First-principles data

Formula  Symmetry  Case  Theory  Result
InAlAsSb  R3m, No. 160  -  GGA-PBEsol  average volume per atom 28 A^3/atom
ZrPtGe  F-43m, No. 216  -  PET-OMat-S+D3(BJ) (machine-learned potential)  heat of formation -1.0 eV atom⁻¹
Sn2Pt2S7Se  Cm, No. 8  uniaxial strain ∥ [100]: +1.5%  r2SCAN+D3(BJ)  electron band mass 0.55 m_e
rock-salt SnAs  Fm-3m  -  PET-MAD-S 1.6 (machine-learned potential)  heat of formation 0.0 eV atom⁻¹